{"formula": "tetragonal rutile SnO₂", "case": "interstitial fluorine atom", "xc": "r2SCAN with HSE06 band edges", "remark": "a lower state may be missing; the guest may have taken a host atom's site; a further charge may be stable", "highest stable charge state [e]": 1}
{"formula": "amorphous indium gallium zinc oxide with an atomic ratio of In:Ga:Zn = 10:1:1", "case": "In atom (bonded to 5 O at 2.03 to 2.19 Å), defect-free, quenched sample 2", "xc": "LAK on r2SCAN geometries", "remark": "such values missed their lab check, which had only other elements; a learned potential made the glass", "C_Q(¹¹⁵In) [MHz]": 366}
{"formula": "surface reaction NH₃(ads) + Cl(ads) → NH₂(ads) + HCl(ads) on Ni-terminated δ-Ni₂Si(100) in the b < a < c setting", "xc": "rev-vdW-DF2", "transition-state N–H bond length for the bond being broken [angstrom]": 1.84, "r(H···Cl) of the newly forming bond in the transition structure [angstrom]": 1.35, "magnitude of the imaginary frequency at the transition state in the rigid-slab approximation [cm⁻¹]": 117, "net Bader charge of the adsorbate at the transition state [e]": -0.61, "ZPE correction to the forward barrier [eV]": -0.14}
{"formula": "amorphous gallium-zinc oxide (2:1 Ga:Zn)", "case": "Zn atom (neighbours O at 1.95, 1.96, 1.97, 2.11 and 2.50 Å; nearest metal Zn at 2.90 Å; 4.11 Å from the defect) at an O vacancy (charge +1; the missing O was bonded to 2 Ga and 2 Zn; nearest metals Ga at 1.8 Å, Zn at 2.1 Å, Ga at 2.4 Å, Zn at 2.5 Å and Ga at 3.4 Å)", "xc": "LAK on r2SCAN geometries", "remark": "not checked against measurements; a learned potential made the glass; the isotropic part lacks core polarization; this form is never the stable one in HSE06", "isotropic ⁶⁷Zn hyperfine coupling constant [MHz]": 14.1, "⁶⁷Zn hyperfine coupling A_xx (smallest-magnitude principal value) [MHz]": 13.3, "principal value of A(⁶⁷Zn) with the second-largest magnitude [MHz]": 13.5, "principal value of A(⁶⁷Zn) with the largest magnitude [MHz]": 15.6}